compound, system, theory, total spin-up minus spin-down population of the Hg atoms [electrons], total spin-up minus spin-down population of the Mg atoms [electrons], total spin-up minus spin-down population of the O atoms [electrons]
periclase (magnesium oxide), "Hg atom occupying a Mg lattice site (Hg_Mg), charge +1, spin 1/2, about D4h symmetry", PBEsol on HSE06 geometries, 0.22, 0.01, 0.77